DFT results

At the r²SCAN+rVV10 level, the reaction Ge2H6(g) + Cl* → GeH3* + GeH3Cl(g) (exchange with a surface group; the two bonds swap partners) at a surface Si atom on Cl/Si(001)-(2×1) (2.36 nm² slab cell) shows a zero-point energy correction to the activation energy from the adsorbed state of -0.02 eV, a ΔE$_{ZPE}$ of the TS with respect to the separated reactants of -0.01 eV and a zero-point correction to E$_{ads}$ before reaction of 0.01 eV.
At the r²SCAN+rVV10 level, the reaction O-Ru(EtCp)* + N2H4 → O-Ru(NHNH2)* + EtCpH (co-reactant's ligand exchange; following O-H* + Ru(EtCp)(dmpd) → O-Ru(EtCp)* + Hdmpd; the grafted Ru is bonded to one O and one OH of the surface; dmpd = 2,4-dimethylpentadienyl) on α-cristobalite SiO2(101) with 4.9 single silanols per nm² (1.63 nm² cell) (remark: the reference surface relaxed to a lower form) shows a zero-point energy correction to the activation energy from the adsorbed state of -0.16 eV, a ΔE$_{ZPE}$ of the TS with respect to the separated reactants of -0.11 eV, a zero-point correction to E$_{ads}$ before reaction of 0.05 eV and a difference in zero-point energy between the separated products and the separated reactants (products minus reactants) of -0.05 eV.
According to r²SCAN+rVV10, the reaction SiH3* → SiH2* + H* (decomposition of an adsorbed fragment; the group's H moves to a surface Si atom that is three or more bonds from its site, and its Si atom bonds to a surface Si atom that is two bonds from its site) at the two atoms of one dimer (Ge-SiH3 and Ge-H) on otherwise clean Si(001)-2×1 (2.36 nm² cell) (remark: a bare dimer is flat rather than buckled in some state) has a ZPE correction to the barrier of -0.11 eV and a zero-point correction to ΔE$_{rxn}$ of 0.01 eV.
According to r²SCAN+rVV10, the reaction Ge2H6(g) → GeH3* + GeH3* (dissociative adsorption; the two halves go to the two atoms of one dimer) at whichever two nearby dimer atoms give the lowest path (bare Ge and bare Ge) on clean Ge(001)-2×1, strained by +1.5% in its plane (2.64 nm² cell) has a zero-point energy correction to the activation energy from the adsorbed state of -0.01 eV, a ΔE$_{ZPE}$ of the TS with respect to the separated reactants of 0.00 eV, a zero-point correction to E$_{ads}$ before reaction of 0.00 eV and a zero-point energy correction to the reaction energy from the separated reactants to the product of 0.02 eV.